r2SCAN with broken-symmetry determinants run on NV⁻ defect in diamond strained by (−0.4, −0.4, 0)% finished: singlet-minus-triplet energy difference = 0.29 eV
r2SCAN broken-symmetry total energies run on neutral SV center with a back Ge atom in 3C-SiC with 1.1% ¹³C and 0.56% ²⁹Si finished: singlet-minus-triplet energy difference = 0.11 eV
r2SCAN with broken-symmetry determinants run on charge-neutral OV centre with a single back-site carbon in 3C-SiC under an applied strain of (−1, +1, +0.5)% finished: singlet-minus-triplet energy difference = 0.11 eV